Calculated properties

crystal & symmetry & method & R at λ = 450 nm [%] & R at λ = 550 nm [%] & R at λ = 633 nm [%] & R at λ = 650 nm [%] \\
\hline
Sc4MgGa3 & No. 166 & DFT-r2SCAN & 59 & 57 & 58 & 59 \\
PdPtSn2 & No. 11 & DFT-r2SCAN & 57 & 61 & 66 & 67 \\
La4RhAl12 & No. 229 & DFT-r2SCAN & 57 & 60 & 59 & 59 \\
LaNi2Ir & No. 166 & DFT-r2SCAN & 52 & 55 & 60 & 61 \\
Y2Ir3Pd2B4 & Fmmm & DFT-r2SCAN & 37 & 46 & 51 & 51 \\
Sr3Cu2Ag4 & No. 12 & DFT-r2SCAN & 58 & 63 & 58 & 58 \\
Sc4FePd3 & No. 123 & DFT-r2SCAN & 37 & 46 & 57 & 59 \\
La2Am & No. 166 & DFT-r2SCAN & 63 & 64 & 64 & 64 \\
Ta3V8Sn & No. 156 & DFT-r2SCAN & 59 & 57 & 59 & 59 \\
Y2Rh4In3 & Cmce & DFT-r2SCAN & 49 & 55 & 57 & 57 \\
EuNi2Ge2 & No. 139 & DFT-r2SCAN & 39 & 37 & 43 & 45 \\
Mo2Rh5Pt & Amm2 & DFT-r2SCAN & 72 & 67 & 66 & 66 \\
CaY2Au2 & No. 127 & DFT-r2SCAN & 53 & 63 & 64 & 64 \\
CaPd4Ga2 & No. 136 & DFT-r2SCAN & 57 & 59 & 61 & 62 \\
TaAu3 & No. 59 & DFT-r2SCAN & 44 & 50 & 52 & 53 \\
BaPtSi3 & No. 107 & DFT-r2SCAN & 46 & 42 & 51 & 53 \\